DFT results

| formula | system | theory | remark | result |
|---|---|---|---|---|
| CH3OH on C6H6/Mo(321) at a precoverage of 1.2 C6H6/nm² | surface cell area 1.67 nm² | RPBE//rev-vdW-DF2 | the same calculation in rev-vdW-DF2 missed its lab check on clean surfaces; the clean surface's cell may differ in width | change in adsorption energy from the clean surface (positive if weaker) 0.07 eV |
| reaction Co(acac)3* → Co(CH3C(O)CHC(CH2)O)(acac)2* + H* on Si-terminated CoSi2(111) precovered with 6.1 H per nm² | 1.49 nm² cell, acac: acetylacetonate | rev-vdW-DF2 | this method missed its lab check on clean surfaces' barriers; any barrier to entering the layer is left out | energy of the transition state relative to the gas-phase reactant 0.28 eV |
| α-cristobalite SiO2(101) with a single-silanol density of 4.9 nm⁻² | reaction In-O-H* + InMe3 → In-O-InMe2* + CH4 (next cycle's ligand exchange; following O-H* + InMe3 → O-InMe2* + CH4 and then O-InMe2* + H2O → O-InMe(OH)* + CH4 and then O-InMe(OH)* + H2O → O-In(OH)2* + CH4; the grafted In is bonded to one O and one OH of the surface), 1.63 nm² supercell | transition-state theory on HSE06-D3(BJ)//r2SCAN+rVV10 | r2SCAN+rVV10 missed its lab check on barriers; the reference surface relaxed to a lower form; the starting fragment isn't quite the equation's | log10 of the rate constant of crossing the barrier in s⁻¹ (from the adsorbed state, 300 °C) 5.8; log10 of the rate constant of crossing the barrier in s⁻¹ (from the adsorbed state, 400 °C) 6.7 |
| Si2N2O | N primary knock-on atom (PKA), sinoite structure with c < b < a, coordination 3 Si, 200-atom supercell at 0 K, recoil ≈3° away from [001], 63° from the nearest bond vector, path missing the N atom 4.8 Å ahead by 0.2 Å, one trajectory with a 61.6 eV recoil | r2SCAN molecular dynamics | - | potential energy over the perfect crystal's (at 2.32 fs) 4.28 eV; potential energy over the perfect crystal's (at 3.5 fs) 7.21 eV; potential energy over the perfect crystal's (at 5.12 fs) 11.58 eV; potential energy over the perfect crystal's (at 7.69 fs) 27.16 eV; potential energy over the perfect crystal's (at 11.58 fs) 19.72 eV; potential energy over the perfect crystal's (at 17.21 fs) 21.94 eV |